First-principles data

Calculations on the (0001) facet of α-strontium phosphate with r2SCAN yield a surface energy σ of 0.63 J m⁻².

Calculations on the (01$\bar{1}$2) facet of Sr$_7$V$_4$O$_{17}$ [R$\bar{3}$m] with r²SCAN+rVV10 yield a surface energy σ of 0.71 J m⁻².

Calculations on the (111) surface of Heusler Ir2MnAl [Fm-3m] with r2SCAN yield a surface energy σ of 2.80 J m⁻².

Calculations on the (110) surface of Ba2Sb2O7 [Imma] with r2SCAN (remark: may be polar) yield a surface energy σ of 1.08 J m⁻².

With r2SCAN, we obtain for the (10$\bar{1}$2) facet of CaZrTeO$_6$ [P312] a surface energy σ of 1.03 J m⁻².

With r²SCAN+rVV10, we obtain for the (001) surface of CdInCl3 [Pnma] a surface energy σ of 0.18 J m⁻².

With r2SCAN, we obtain for the (101) facet of alpha-bismuth niobate a surface energy σ of 0.71 J m⁻².

With r2SCAN, we obtain for the (110) facet of CuHg$_2$GaS$_4$ [I$\bar{4}$] a surface energy σ of 0.53 J m⁻².

Calculations on the (110) surface of Sc4Zr2Cu8Be12Zn3 [I4/mmm] with r2SCAN yield a surface energy σ of 2.00 J m⁻².

With r²SCAN+rVV10, we obtain for the (102) facet of Na$_5$WSbSe$_8$ [P$\bar{4}$] (remark: perhaps lowered by a distortion) a surface energy σ of 0.40 J m⁻².

With r²SCAN+rVV10, we obtain for the (001) surface of NaBi3O3SICl [P21/m] a surface energy σ of 0.13 J m⁻².

With r²SCAN+rVV10, we obtain for the (11-1) surface of Os2GaAl3 [C2] (remark: may be polar) a surface energy σ of 2.46 J m⁻².

Calculations on the (010) surface of Sr2Ga3Ge [Fmmm] with r2SCAN yield a surface energy σ of 1.05 J m⁻².

With r2SCAN, we obtain for the (210) surface of NaBaSnTaO6 [P4/nmm] (remark: may be polar) a surface energy σ of 1.42 J m⁻².

Calculations on the (101) surface of UHf23CO23N16 [Pm] with r2SCAN yield a surface energy σ of 1.33 J m⁻².

With r²SCAN+rVV10, we obtain for the (111) facet of zeta-niobium pentoxide a surface energy σ of 0.98 J m⁻².

Calculations on the (20$\bar{1}$) facet of Na$_4$Li$_3$Ag$_2$Mg$_3$Te$_8$ [P1] with r2SCAN (remark: may be polar) yield a surface energy σ of 0.31 J m⁻².

Calculations on the (10-1) surface of Ca5La2Ti8O24 [Pm] with r2SCAN yield a surface energy σ of 1.18 J m⁻².

Calculations on the (120) facet of CuTaO$_3$ [Pnma] with r2SCAN yield a surface energy σ of 0.63 J m⁻².

With PBEsol, we obtain for the (111) facet of BaLaAlTiO$_6$ [P4bm] a surface energy σ of 1.27 J m⁻².

Calculations on the (11-20) surface of Tl6Ti2O7 [R-3] with r²SCAN+rVV10 yield a surface energy σ of 0.36 J m⁻².

With r2SCAN, we obtain for the (01$\bar{1}$5) facet of TiWN$_2$ [R3m] a surface energy σ of 1.89 J m⁻².

With r2SCAN, we obtain for the (012) surface of LaBi2Cu3O3S3 [Pmmn] a surface energy σ of 0.59 J m⁻².

Calculations on the (100) surface of SC16 GaAs [Pa-3] with r2SCAN yield a surface energy σ of 0.55 J m⁻². As measured, GaAs (F-43m) has a surface energy of 0.76 J/m² ((110) face, fracture surface energy).

With r2SCAN, we obtain for the (111) surface of Dy12Ti2Si10O41 [C2/m] (remark: perhaps lowered by a distortion) a surface energy σ of 1.46 J m⁻².

Calculations on the (111) surface of Ca2Ta2O7 [Fd-3m] (another cut) with r²SCAN+rVV10 (remark: may be polar) yield a surface energy σ of 2.40 J m⁻².

With r2SCAN, we obtain for the (10$\bar{1}$7) facet of Hf$_3$CO$_4$ [R$\bar{3}$m] a surface energy σ of 1.33 J m⁻².

With r²SCAN+rVV10, we obtain for the (3$\bar{2}$$\bar{1}$2) facet of (CO$_2$)(TeF$_6$) [R$\bar{3}$] a surface energy σ of 0.10 J m⁻².

Calculations on the (112) facet of CsScReIr$_4$Ge$_2$ [P4/mmm] with r2SCAN yield a surface energy σ of 1.25 J m⁻².

Calculations on the (210) facet of WIrAl [F$\bar{4}$3m] with r2SCAN yield a surface energy σ of 2.60 J m⁻².

With r2SCAN, we obtain for the (001) surface of LiPrSi2O6 [C2/c] a surface energy σ of 1.03 J m⁻².

Calculations on the (101) surface of ZnTiN2 [P-4m2] with r2SCAN yield a surface energy σ of 1.93 J m⁻².